Simulation summary

Sc₆CoNi₃Zn₂ (I4mm) | LDA (remark: doubtful: it includes the strain energy of another functional's geometry) | ΔE_mix vs. P4/mmm Sc₃Co₂Zn and P4/mmm Sc₃Ni₂Zn: -1.746 meV per atom